Relaxed structures from a DFT study of Si on Ga's site at the P core of the 30° Shockley partial in GaP (F-43m)

They can include metastable forms and reference structures, such as a clean host or a free molecule. Learned potentials proposed many of the starting structures, and made any amorphous part.

The defect in the dipole's cell (Ga287P288Si, net moment 1 μB), relaxed in r2SCAN:
576
Lattice="20.6184 -18.908 0.9328 19.5518 18.908 -0.8187 0 0 15.4207" pbc="T T T"
P 12.017 9.04 -0.345
Ga 27.627 9.844 -0.273
P 16.522 5.874 -0.174
Ga 25.445 6.678 -0.195
P 18.738 9.025 -0.155
P 25.416 9.036 -0.198
Ga 14.261 9.822 -0.223
P 14.288 12.187 -0.197
P 21.073 2.745 -0.067
Ga 16.614 3.517 -0.106
Ga 23.292 3.534 -0.092
P 23.226 5.891 -0.144
Ga 18.761 6.664 -0.143
Ga 20.968 9.815 -0.149
P 20.975 12.176 -0.114
Ga 16.531 12.969 -0.124
Ga 23.199 12.968 -0.14
P 23.235 15.328 -0.066
Si 14.549 0.379 0.045
Ga 21.19 0.388 0.042
P 16.595 15.33 -0.04
Ga 18.838 16.132 -0.014
P 12.448 -0.397 0.086
Ga 25.828 -2.746 0.228
Ga 12.475 -2.798 0.266
P 30.426 -3.451 0.387
Ga 10.319 -6.01 0.455
Ga 30.408 -5.837 0.479
P 10.319 -3.691 0.458
P 8.078 -6.722 0.577
Ga 5.895 -2.766 0.701
Ga 32.695 -2.703 0.827
P 5.989 -0.396 0.86
Ga 3.82 0.408 0.931
P 39.643 -0.408 1.065
Ga 37.441 0.394 1.121
P 32.868 -0.358 1.23
P 4.068 2.767 1.16
Ga 6.335 3.534 1.228
P 6.386 5.902 1.321
Ga 33.165 3.6 1.442
P 33.201 5.95 1.477
Ga 8.638 6.661 1.495
P 10.968 2.692 1.621
P 30.953 2.884 1.609
P 13.167 5.868 1.647
Ga 28.761 6.731 1.611
P 28.744 9.077 1.632
Ga 10.894 9.857 1.557
Ga 13.189 3.503 1.75
P 26.561 5.902 1.724
Ga 15.399 6.672 1.74
P 15.386 9.033 1.716
Ga 24.303 9.815 1.738
P 24.407 2.747 1.839
P 17.731 2.753 1.847
Ga 26.617 3.541 1.776
P 19.885 5.89 1.793
Ga 22.112 6.674 1.784
P 22.081 9.03 1.775
Ga 17.623 9.819 1.77
P 17.639 12.18 1.805
P 24.297 12.169 1.771
Ga 19.871 12.97 1.823
P 9.164 -0.593 1.85
P 28.886 -0.393 1.881
Ga 24.536 0.389 1.935
Ga 19.959 3.536 1.851
P 19.925 15.331 1.905
Ga 22.154 16.134 1.886
P 15.602 -0.367 1.953
P 22.321 -0.404 1.97
Ga 11.244 0.369 2.012
Ga 17.856 0.405 1.959
P 18.012 -16.144 2.123
Ga 20.236 -15.346 2.092
P 20.233 -3.544 2.104
Ga 15.752 -2.77 2.104
Ga 22.459 -2.761 2.107
P 20.297 -12.983 2.166
Ga 15.864 -12.185 2.222
Ga 22.528 -12.198 2.177
P 15.868 -9.827 2.244
P 22.55 -9.835 2.203
Ga 24.785 -9.053 2.246
Ga 18.087 -9.046 2.203
P 18.067 -6.685 2.185
P 24.777 -6.69 2.219
Ga 20.291 -5.905 2.17
P 13.555 -3.557 2.211
P 26.972 -3.536 2.197
Ga 29.206 -2.711 2.238
Ga 30.94 0.626 2.241
Ga 13.606 -5.922 2.258
Ga 27.014 -5.898 2.287
P 29.279 -9.865 2.389
Ga 11.419 -9.072 2.368
P 11.401 -6.722 2.394
P 31.534 -6.67 2.442
Ga 9.181 -2.851 2.361
Ga 6.959 -5.953 2.521
P 6.975 -3.61 2.583
Ga 33.787 -5.913 2.652
P 33.84 -3.551 2.736
Ga 36.106 -2.779 2.828
Ga 7.247 0.38 2.768
P 2.746 -0.404 2.858
Ga 0.546 0.401 2.916
P 36.338 -0.42 3.031
Ga 34.146 0.359 3.127
P 7.484 2.723 3.161
P 34.249 2.75 3.327
Ga 32.098 6.72 3.424
Ga 9.758 3.447 3.475
Ga 29.887 3.695 3.548
P 9.772 5.837 3.455
P 29.859 6.019 3.539
P 12.018 9.034 3.507
Ga 12.011 6.652 3.554
Ga 14.258 9.825 3.632
Ga 27.634 9.833 3.58
P 14.351 2.746 3.708
P 27.727 2.756 3.697
P 16.529 5.891 3.682
P 23.23 5.89 3.709
Ga 18.764 6.675 3.714
Ga 25.448 6.682 3.657
P 18.742 9.033 3.7
P 25.417 9.038 3.655
Ga 20.972 9.82 3.707
P 14.28 12.192 3.66
P 20.98 12.18 3.741
Ga 16.523 12.97 3.734
Ga 23.206 12.97 3.714
Ga 27.802 0.373 3.825
P 21.075 2.745 3.786
Ga 16.588 3.536 3.754
Ga 23.292 3.532 3.761
P 16.578 15.331 3.824
P 23.251 15.333 3.79
Ga 18.818 16.131 3.845
P 18.979 -0.4 3.89
P 25.604 -0.405 3.901
Ga 14.454 0.402 3.928
Ga 21.197 0.389 3.879
P 21.335 -16.138 4.014
Ga 23.575 -15.343 4.024
P 16.89 -3.53 4.038
Ga 19.109 -2.758 4.016
P 12.245 -0.42 4.025
Ga 16.905 -15.351 4.067
P 16.963 -12.985 4.133
P 23.642 -12.98 4.107
Ga 19.184 -12.197 4.101
P 19.199 -9.832 4.127
Ga 21.427 -9.05 4.126
P 21.41 -6.688 4.106
Ga 16.946 -5.899 4.106
Ga 23.642 -5.908 4.131
P 23.586 -3.549 4.058
Ga 12.43 -2.775 4.139
Ga 25.817 -2.755 4.091
Ga 25.884 -12.2 4.17
P 25.915 -9.832 4.187
Ga 14.758 -9.052 4.181
P 14.736 -6.695 4.169
P 28.171 -6.667 4.241
P 30.441 -3.446 4.238
P 12.546 -9.845 4.264
Ga 28.159 -9.046 4.29
Ga 10.269 -5.919 4.325
Ga 30.413 -5.835 4.332
P 10.229 -3.545 4.343
P 8.065 -6.724 4.432
Ga 5.928 -2.788 4.551
Ga 32.732 -2.735 4.669
P 6.124 -0.419 4.696
Ga 31.008 0.623 4.722
Ga 3.906 0.399 4.778
P 39.585 -0.407 4.933
Ga 37.383 0.396 5.002
P 4.081 2.764 5.011
P 33.058 -0.414 5.075
Ga 6.338 3.541 5.074
P 6.389 5.906 5.171
Ga 33.186 3.605 5.276
P 33.209 5.952 5.331
Ga 8.64 6.665 5.345
P 30.988 2.868 5.426
Ga 10.895 9.858 5.408
P 10.935 2.671 5.495
P 13.149 5.874 5.516
Ga 28.755 6.734 5.491
P 28.743 9.076 5.497
Ga 13.18 3.507 5.6
Ga 26.608 3.542 5.612
P 19.888 5.89 5.646
P 26.555 5.903 5.579
Ga 15.391 6.669 5.594
Ga 22.113 6.672 5.637
P 15.383 9.032 5.57
P 22.08 9.028 5.63
Ga 17.621 9.816 5.624
Ga 24.302 9.808 5.594
P 24.291 12.163 5.63
P 29.062 -0.343 5.728
P 17.731 2.75 5.692
P 24.398 2.746 5.695
Ga 19.955 3.534 5.703
P 17.639 12.177 5.657
Ga 19.871 12.968 5.676
Ga 22.148 16.135 5.732
P 15.679 -0.404 5.809
P 22.291 -0.405 5.833
Ga 17.878 0.396 5.807
Ga 24.498 0.387 5.812
P 19.922 15.33 5.753
P 17.998 -16.142 5.982
Ga 20.224 -15.343 5.95
P 20.291 -12.979 6.023
Ga 22.523 -12.191 6.033
P 18.062 -6.678 6.039
Ga 20.286 -5.902 6.026
P 13.579 -3.573 6.036
P 20.225 -3.542 5.96
P 26.993 -3.518 6.049
Ga 15.775 -2.764 5.966
Ga 22.449 -2.761 5.963
Ga 11.16 0.358 6.018
Ga 15.87 -12.182 6.075
P 15.87 -9.825 6.101
P 22.549 -9.827 6.058
Ga 18.087 -9.04 6.057
Ga 24.787 -9.045 6.103
P 24.783 -6.68 6.074
Ga 13.617 -5.932 6.1
Ga 27.023 -5.884 6.141
Ga 29.234 -2.679 6.086
P 29.28 -9.863 6.242
Ga 11.423 -9.091 6.197
P 11.414 -6.747 6.196
P 31.532 -6.669 6.297
Ga 6.954 -5.972 6.383
Ga 9.159 -2.895 6.373
Ga 33.782 -5.91 6.517
P 6.95 -3.627 6.465
P 33.827 -3.547 6.614
Ga 36.089 -2.767 6.695
P 2.742 -0.401 6.673
Ga 0.546 0.404 6.738
Ga 7.066 0.404 6.711
P 36.268 -0.403 6.926
Ga 34.058 0.419 7.049
P 7.455 2.737 7.021
P 9.148 -0.601 7.056
P 34.236 2.784 7.194
Ga 9.747 3.464 7.338
P 9.763 5.848 7.312
Ga 32.092 6.716 7.279
Ga 29.893 3.589 7.383
P 29.874 5.947 7.386
Ga 12.004 6.668 7.413
P 12.015 9.045 7.365
Ga 27.624 9.828 7.437
P 14.374 2.742 7.549
P 27.708 2.771 7.542
P 16.535 5.898 7.534
Ga 25.443 6.673 7.515
P 25.413 9.029 7.512
Ga 14.26 9.824 7.487
P 14.286 12.189 7.513
Ga 27.874 0.418 7.619
P 21.072 2.744 7.642
Ga 16.597 3.544 7.597
Ga 23.289 3.532 7.618
P 23.224 5.889 7.566
Ga 18.767 6.678 7.567
P 18.742 9.035 7.555
Ga 20.97 9.817 7.562
P 20.971 12.176 7.597
Ga 16.529 12.97 7.587
Ga 23.193 12.961 7.571
P 23.212 15.32 7.645
P 25.656 -0.393 7.728
Ga 14.619 0.397 7.747
P 16.59 15.33 7.671
Ga 18.831 16.132 7.698
P 12.469 -0.448 7.817
P 18.97 -0.399 7.765
Ga 21.183 0.386 7.751
P 21.336 -16.137 7.863
Ga 16.903 -15.346 7.929
Ga 23.575 -15.341 7.873
P 16.887 -3.542 7.906
P 23.59 -3.54 7.91
Ga 19.102 -2.757 7.877
Ga 25.824 -2.746 7.938
P 16.961 -12.981 7.992
P 23.641 -12.979 7.957
Ga 19.182 -12.191 7.959
Ga 25.885 -12.204 8.024
P 19.198 -9.826 7.984
P 25.915 -9.835 8.042
Ga 14.75 -9.055 8.038
Ga 21.427 -9.045 7.983
P 14.728 -6.697 8.027
P 21.411 -6.683 7.962
Ga 16.942 -5.903 7.969
Ga 23.644 -5.901 7.985
Ga 12.489 -2.815 7.976
P 12.532 -9.839 8.122
Ga 28.158 -9.047 8.144
P 28.167 -6.669 8.097
P 30.427 -3.451 8.098
Ga 10.318 -6.066 8.16
Ga 30.409 -5.838 8.189
P 10.346 -3.751 8.163
P 8.071 -6.74 8.285
Ga 5.866 -2.791 8.409
Ga 32.696 -2.703 8.538
P 5.905 -0.414 8.563
Ga 3.755 0.423 8.652
P 39.629 -0.407 8.78
Ga 37.431 0.395 8.834
P 32.869 -0.357 8.941
P 4.057 2.774 8.872
Ga 6.327 3.541 8.94
P 6.383 5.906 9.033
Ga 33.166 3.599 9.154
P 33.202 5.949 9.19
Ga 8.635 6.667 9.204
P 9.214 -0.607 9.328
P 10.983 2.699 9.322
P 30.953 2.884 9.32
Ga 28.76 6.727 9.322
P 28.744 9.072 9.344
Ga 10.894 9.857 9.269
Ga 13.206 3.535 9.43
P 13.163 5.894 9.365
P 26.559 5.9 9.435
Ga 15.401 6.681 9.446
P 15.387 9.041 9.427
Ga 24.304 9.814 9.449
P 24.405 2.746 9.549
P 17.728 2.75 9.545
Ga 26.616 3.538 9.487
P 19.888 5.891 9.502
Ga 22.113 6.674 9.494
P 22.082 9.031 9.485
Ga 17.624 9.823 9.48
P 17.639 12.183 9.516
P 24.299 12.17 9.48
Ga 19.87 12.97 9.536
P 28.885 -0.393 9.591
Ga 24.528 0.388 9.648
Ga 19.952 3.535 9.557
P 19.919 15.331 9.617
Ga 22.146 16.132 9.601
P 15.666 -0.4 9.732
P 22.311 -0.402 9.687
Ga 11.307 0.373 9.663
Ga 17.869 0.397 9.689
P 18.008 -16.143 9.834
Ga 20.231 -15.343 9.804
P 20.228 -3.54 9.817
Ga 15.776 -2.76 9.833
Ga 22.454 -2.759 9.819
P 20.294 -12.98 9.877
Ga 15.864 -12.184 9.934
Ga 22.525 -12.195 9.889
P 22.548 -9.832 9.913
Ga 18.085 -9.039 9.916
P 18.062 -6.676 9.901
P 24.776 -6.687 9.929
Ga 20.287 -5.901 9.882
P 13.579 -3.572 9.914
P 26.971 -3.535 9.907
Ga 29.205 -2.711 9.948
P 15.868 -9.827 9.956
Ga 24.784 -9.05 9.958
Ga 13.615 -5.931 9.964
Ga 27.013 -5.897 9.998
Ga 9.195 -2.898 10.015
Ga 30.94 0.625 9.951
P 29.278 -9.861 10.099
Ga 11.423 -9.089 10.077
P 11.413 -6.744 10.099
P 31.534 -6.67 10.154
Ga 6.962 -5.958 10.228
P 6.977 -3.607 10.282
Ga 33.787 -5.913 10.364
P 33.839 -3.551 10.448
Ga 7.213 0.381 10.37
Ga 36.105 -2.779 10.541
P 2.721 -0.407 10.579
Ga 0.527 0.403 10.633
P 36.336 -0.42 10.746
Ga 34.144 0.359 10.841
P 7.5 2.708 10.853
P 34.248 2.75 11.039
Ga 32.098 6.721 11.138
Ga 9.774 3.458 11.171
P 9.772 5.844 11.161
P 12.018 9.038 11.225
Ga 29.887 3.695 11.259
P 29.859 6.019 11.251
Ga 12.013 6.657 11.271
Ga 14.259 9.826 11.344
Ga 27.634 9.836 11.29
P 14.361 2.751 11.399
P 27.727 2.756 11.407
Ga 16.595 3.54 11.449
P 16.533 5.895 11.389
P 23.23 5.891 11.42
Ga 18.767 6.677 11.421
Ga 25.448 6.683 11.368
P 18.744 9.035 11.41
P 25.418 9.04 11.366
Ga 20.974 9.822 11.417
P 14.28 12.193 11.372
Ga 16.524 12.97 11.447
Ga 23.21 12.973 11.425
Ga 27.801 0.373 11.535
P 21.074 2.745 11.494
Ga 23.291 3.532 11.471
P 20.984 12.182 11.451
P 16.579 15.331 11.537
P 23.261 15.336 11.495
P 18.977 -0.399 11.629
P 25.603 -0.405 11.612
Ga 14.478 0.407 11.61
Ga 21.196 0.389 11.607
Ga 18.819 16.131 11.559
P 21.331 -16.137 11.725
Ga 23.571 -15.341 11.74
Ga 19.11 -2.757 11.737
P 12.281 -0.425 11.671
Ga 16.903 -15.35 11.779
P 16.962 -12.985 11.846
P 23.64 -12.979 11.819
Ga 19.183 -12.195 11.813
P 19.198 -9.831 11.838
Ga 21.426 -9.049 11.838
P 21.409 -6.687 11.817
Ga 16.945 -5.897 11.831
Ga 23.642 -5.908 11.842
P 16.89 -3.528 11.773
P 23.586 -3.548 11.768
Ga 12.44 -2.784 11.82
Ga 25.817 -2.755 11.801
Ga 25.883 -12.2 11.884
P 25.915 -9.832 11.898
Ga 14.758 -9.052 11.895
P 14.736 -6.696 11.884
P 30.44 -3.446 11.948
P 12.546 -9.844 11.981
Ga 28.158 -9.045 12.002
P 28.171 -6.667 11.951
Ga 10.274 -5.922 12.011
Ga 30.413 -5.835 12.043
P 10.239 -3.549 12.009
P 8.067 -6.72 12.14
Ga 5.939 -2.781 12.259
Ga 32.731 -2.735 12.381
P 6.163 -0.415 12.36
Ga 31.007 0.622 12.433
Ga 3.931 0.395 12.465
P 39.583 -0.408 12.653
Ga 37.382 0.396 12.718
P 4.089 2.76 12.716
P 33.057 -0.415 12.787
Ga 6.351 3.524 12.782
P 6.394 5.895 12.876
Ga 33.186 3.606 12.989
P 33.209 5.954 13.045
P 30.988 2.868 13.137
Ga 8.641 6.662 13.056
Ga 10.894 9.859 13.123
P 10.947 2.699 13.184
P 13.162 5.867 13.235
Ga 28.756 6.739 13.202
P 28.742 9.083 13.208
Ga 13.18 3.497 13.279
Ga 26.608 3.545 13.323
P 26.556 5.906 13.29
Ga 15.397 6.669 13.302
Ga 22.113 6.673 13.348
P 15.386 9.031 13.282
P 22.082 9.03 13.34
Ga 17.624 9.817 13.335
Ga 24.304 9.814 13.305
P 24.299 12.17 13.34
P 29.062 -0.343 13.437
P 24.399 2.748 13.405
P 17.731 2.752 13.396
Ga 19.96 3.535 13.412
P 19.887 5.89 13.356
P 17.643 12.177 13.368
Ga 19.875 12.97 13.387
Ga 22.163 16.137 13.443
Ga 17.871 0.406 13.544
Ga 24.504 0.389 13.525
P 19.932 15.331 13.463
P 15.621 -0.377 13.602
P 22.299 -0.406 13.55
Ga 11.143 0.374 13.578
P 17.998 -16.142 13.693
Ga 20.225 -15.344 13.663
P 20.292 -12.981 13.734
Ga 22.523 -12.192 13.746
Ga 20.289 -5.906 13.739
P 13.561 -3.565 13.746
P 20.23 -3.545 13.675
Ga 15.758 -2.774 13.699
Ga 22.454 -2.762 13.677
Ga 15.869 -12.181 13.788
P 15.869 -9.824 13.815
P 22.55 -9.829 13.769
Ga 18.088 -9.044 13.771
Ga 24.787 -9.046 13.814
P 18.064 -6.683 13.755
P 24.784 -6.681 13.784
Ga 13.609 -5.928 13.81
P 26.994 -3.519 13.759
Ga 29.234 -2.679 13.797
Ga 11.418 -9.074 13.909
P 11.403 -6.725 13.908
Ga 27.024 -5.885 13.852
P 29.28 -9.865 13.953
P 31.531 -6.668 14.009
Ga 9.177 -2.849 14.026
Ga 6.961 -5.953 14.094
Ga 33.782 -5.91 14.228
P 6.971 -3.609 14.17
P 33.828 -3.547 14.326
Ga 36.09 -2.768 14.407
P 2.776 -0.401 14.376
Ga 0.572 0.401 14.446
Ga 7.159 0.388 14.387
P 9.249 -0.581 14.516
P 36.268 -0.404 14.64
P 7.47 2.73 14.729
Ga 34.058 0.418 14.761
P 34.237 2.783 14.904
Ga 9.752 3.457 15.044
P 9.767 5.843 15.022
Ga 32.09 6.724 14.99
Ga 29.894 3.591 15.093
P 29.874 5.95 15.097
Ga 12.006 6.662 15.125
Ga 27.878 0.42 15.329
P 14.376 2.661 15.275
P 27.709 2.773 15.252
P 25.663 -0.393 15.439
P 18.972 -0.403 15.478
P 21.344 -16.139 15.571
Ga 16.904 -15.347 15.641
Ga 23.585 -15.347 15.584
P 16.887 -3.547 15.62
P 23.596 -3.543 15.621
Ga 19.106 -2.763 15.589
P 16.962 -12.982 15.702
P 23.645 -12.984 15.666
Ga 19.184 -12.195 15.67
Ga 25.89 -12.211 15.732
P 19.201 -9.831 15.694
Ga 14.747 -9.051 15.75
Ga 21.429 -9.049 15.693
P 14.72 -6.69 15.74
P 21.416 -6.687 15.672
Ga 16.94 -5.913 15.682
Ga 23.648 -5.904 15.696
P 12.527 -9.827 15.834
P 25.916 -9.84 15.751
P 28.168 -6.671 15.807
Ga 28.158 -9.05 15.855
